DFT results

Crystal, System, Method, Remark, Insertion energy of the intact molecule from the gas phase to a site beside the bond in the empty glass [eV]
amorphous SiCN:H dielectric whose H atomic fraction is 39% (represented by Si₃₆N₂₂C₂₈H₅₄), "reaction Si-N + HBr → Si-Br + H-N of one molecule with one Si-N bond, single representative site, bond length 1.76 Å, nearest neighbors 1 H, 1 N and 2 C for the attacked Si and 3 Si for the leaving N, Si–N–Si angles of 106° and 117° with the breaking bond", PBE0-D3(BJ) on r2SCAN+rVV10 geometries, not checked against measurements; the glass is a bond-switching model, 0.23
hydrogenated amorphous silicon carbide (SiC:H) with 42% H (modelled as Si40C44H60), "reaction Si-C + HF → Si-F + H-C of one molecule with one Si-C bond, at one 1.9 Å bond picked for a low transition state, with the attacked Si bonded to 4 C, and the leaving C to 4 Si at angles of 84°, 104° and 136° to the bond", rev-vdW-DF2 on r2SCAN+rVV10 geometries, not checked against measurements; the glass is a bond-switching model, -0.43